Q: What does r2SCAN+rVV10 give for an unsupported (010) nanosheet comprising 6 cationic layers of orthorhombic Pca21-Hf₀.₅Zr₀.₅O₂ (clean 2×1 slab, polar axis along c, alternating Hf/Zr layers) (remark: not checked against measurements)?
A: The mean cation Bader charge in cation layer 1 (counted from the surface, mean of both faces) is 2.58 e, the mean cation Bader charge in cation layer 2 (counted from the surface, mean of both faces) is 2.66 e and the mean cation Bader charge in cation layer 3 (counted from the surface, mean of both faces) is 2.66 e.

Task: estimate the r2SCAN+rVV10 result for a freestanding ZrO₂ membrane with (110) faces and 6 cation layers, derived from the tetragonal P42/nmc polymorph (clean surfaces, (1×2) surface unit cell, relaxed under symmetry constraints, indices of the 3.6 × 3.6 × 5.2 Å bulk cell) (remark: not checked against measurements; keeps its phase only while its symmetry is held).
Answer: mean cation Bader charge in cation layer 1 (counted from the surface, mean of both faces) 2.60 e, mean cation Bader charge in cation layer 2 (counted from the surface, mean of both faces) 2.67 e and mean cation Bader charge in cation layer 3 (counted from the surface, mean of both faces) 2.69 e

Task: estimate the r2SCAN+rVV10 result for a free-standing (100) film of 6 cation layers cut from monoclinic (P21/c) HfO2 (with 4 H2O taken up on each face per 27 Å² cell) (remark: not checked against measurements).
Answer: mean cation Bader charge in cation layer 1 (counted from the surface, mean of both faces) 2.66 e, mean cation Bader charge in cation layer 2 (counted from the surface, mean of both faces) 2.66 e and mean cation Bader charge in cation layer 3 (counted from the surface, mean of both faces) 2.65 e

Q: What does r2SCAN+rVV10 give for an unsupported monoclinic θ-Al₂O₃(001) film (C2/m, 6 cation layers) (2×1 slab supercell, top and bottom each binding 2 NH₃ per 34 Å² cell, (hkl) in the 11.8 × 2.9 × 5.6 Å setting) (remark: not checked against measurements)?
A: The mean cation Bader charge in cation layer 1 (counted from the surface, mean of both faces) is 2.50 e, the mean cation Bader charge in cation layer 2 (counted from the surface, mean of both faces) is 2.50 e and the mean cation Bader charge in cation layer 3 (counted from the surface, mean of both faces) is 2.50 e.

Task: estimate the r2SCAN+rVV10 result for a substrate-free film of 4 cation layers cut parallel to (0001) from a wurtzite-type ZnO crystal (P63mc) (2×2 cell, with 1 × (O²⁻ added on the positive face and O²⁻ taken off on the negative face) per 36 Å² cell) (remark: not checked against measurements).
Answer: mean cation Bader charge in cation layer 1 (counted from the polarization's positive face) 1.24 e, mean cation Bader charge in cation layer 2 (counted from the polarization's positive face) 1.26 e, mean cation Bader charge in cation layer 3 (counted from the polarization's positive face) 1.26 e and mean cation Bader charge in cation layer 4 (counted from the polarization's positive face) 1.21 e

Q: What does r2SCAN+rVV10 give for an isolated TiO₂(001) slab of 5 cation layers cleaved from bulk anatase (I41/amd) (adsorbate-free) (remark: not checked against measurements)?
A: The mean cation Bader charge in cation layer 1 (counted from the surface, mean of both faces) is 2.28 e, the mean cation Bader charge in cation layer 2 (counted from the surface, mean of both faces) is 2.36 e and the mean cation Bader charge in cation layer 3 (counted from the surface, mean of both faces) is 2.37 e.

Task: estimate the r2SCAN+rVV10 result for a substrate-free film of 10 cation layers cut parallel to (112̄0) from a wurtzite-type GaN crystal (P63mc) (under -2% biaxial strain, clean surfaces) (remark: not checked against measurements).
Answer: mean cation Bader charge in cation layer 1 (counted from the surface, mean of both faces) 1.52 e, mean cation Bader charge in cation layer 2 (counted from the surface, mean of both faces) 1.62 e, mean cation Bader charge in cation layer 3 (counted from the surface, mean of both faces) 1.63 e, mean cation Bader charge in cation layer 4 (counted from the surface, mean of both faces) 1.63 e and mean cation Bader charge in cation layer 5 (counted from the surface, mean of both faces) 1.63 e